Simulation summary

NaGeBiTe3 in #156, ε_[0001] = +1%, uniaxial by SCAN → mh* (harmonic average over directions) 0.438 m_e
YRhH6 in #166 by r²SCAN → mh* (harmonic average over directions) 0.265 m_e
C2H12Ga2N2 in #14 by TM (remark: doubtful) → mh* (harmonic average over directions) 2.405 m_e
NaCuMnSe2 in #8, -0.8% isotropic strain within the (001) plane by GGA-PBEsol (remark: doubtful) → mh* (harmonic average over directions) 0.342 m_e